First-principles data

## alpha-Al2O3 (R-3c, #167), point defect Ta_i, charge +1, spin 1, about S6 symmetry, nucleus: Al with 6 O at 1.83 to 1.98 Å, 3.69 Å from the atom with the most spin, mean of 6 alike
HSE results
remark: the isotropic part lacks core polarization
principal ²⁷Al hyperfine value (smallest in size): 6.31 MHz
principal ²⁷Al hyperfine value (middle in size): 6.32 MHz
principal ²⁷Al hyperfine value (largest in size): 8.14 MHz

## AlN, Hf_Al-Si_Al pair, charge -1, spin 1/2, about Cs symmetry, nucleus: Al with 4 N at 1.88 to 1.90 Å, 5.29 Å from the atom with the most spin, mean of 2 alike
HSE results
remark: the isotropic part lacks core polarization
principal ²⁷Al hyperfine value (smallest in size): 11.0 MHz
principal ²⁷Al hyperfine value (middle in size): 11.0 MHz
principal ²⁷Al hyperfine value (largest in size): 13.1 MHz